DFT results

Q: What does r²SCAN give for Rb₂NaFe₂S₄ [C2/m, No. 12]?
A: The net spin moment is 0.00 Bohr magnetons per atom.

Task: estimate the r²SCAN result for Ca₂V₃O₅ [P4₂/m, No. 84].
Answer: net spin moment 0.00 Bohr magnetons per atom

Q: What does r²SCAN give for NaPO₃ [P2₁/c, No. 14]?
A: The net spin moment is 0.00 Bohr magnetons per atom.

Task: estimate the r2SCAN+U+rVV10 result for VF₄ [Fdd2, No. 43].
Answer: net spin moment 0.00 Bohr magnetons per atom

Q: What does r²SCAN give for MoIr₂B₂ [P6₃/mmc, No. 194]?
A: The net spin moment is 0.00 Bohr magnetons per atom.

Task: estimate the r²SCAN result for Cu₂GeO₄ [I-42m, No. 121].
Answer: net spin moment 0.00 Bohr magnetons per atom

Task: estimate the r²SCAN result for Be6B2O9 [P1].
Answer: net spin moment 0.00 Bohr magnetons per atom

Q: What does GGA-PBE give for CsBrCl2 [R-3m]?
A: The net spin moment is 0.00 Bohr magnetons per atom.

Task: estimate the r²SCAN result for Lu₂Te₃ [Fddd, No. 70].
Answer: net spin moment 0.00 Bohr magnetons per atom

Task: estimate the r²SCAN result for CuMgGeO4 [Imma].
Answer: net spin moment 0.00 Bohr magnetons per atom

Q: What does r²SCAN give for VFeB₂ [Amm2, No. 38]?
A: The net spin moment is 0.55 Bohr magnetons per atom.

Q: What does r²SCAN give for Y₂CoAl₄Si₂ [I4/mmm, No. 139]?
A: The net spin moment is 0.00 Bohr magnetons per atom.

Task: estimate the r²SCAN result for PaAl3 [R-3m].
Answer: net spin moment 0.00 Bohr magnetons per atom

Task: estimate the HSEsol result for CsAlTe₂ [I-42d, No. 122].
Answer: net spin moment 0.00 Bohr magnetons per atom

Task: estimate the r²SCAN result for Hf₃Re₃Si₂C [P-62m, No. 189].
Answer: net spin moment 0.00 Bohr magnetons per atom

Task: estimate the r2SCAN+D4 result for GeF₄ [I-43m, No. 217].
Answer: net spin moment 0.00 Bohr magnetons per atom

Q: What does GGA-PBE give for TiS₂ [P2₁/c, No. 14]?
A: The net spin moment is 0.00 Bohr magnetons per atom.

Q: What does GGA-PBEsol give for Li₄BaTe₃ [P4/mmm, No. 123]?
A: The net spin moment is 0.00 Bohr magnetons per atom.

Task: estimate the r²SCAN result for Cs2KAlF6 [R-3m].
Answer: net spin moment 0.00 Bohr magnetons per atom

Q: What does r²SCAN give for CsRbAu2O2 [Fmm2]?
A: The net spin moment is 0.00 Bohr magnetons per atom.

Task: estimate the vdW-DF3-opt2 result for LuOBr [P4/nmm, No. 129].
Answer: net spin moment 0.00 Bohr magnetons per atom

Q: What does r²SCAN give for LiCuMnS2 [P21/m]?
A: The net spin moment is 0.00 Bohr magnetons per atom.

Task: estimate the PBE+U result for FeMoO₄ [I4₁md, No. 109].
Answer: net spin moment 0.00 Bohr magnetons per atom

Q: What does r2SCAN+D4 give for C₂N₄Se₂ [C2/m, No. 12]?
A: The net spin moment is 0.00 Bohr magnetons per atom.